r2SCAN+U gives a (0001)-oriented rhombohedral Ca1 F6 Mo1 surface in R3̄ (half a plane of Ca termination above 3 F) a computed E_gap at the surface of 1.23 eV.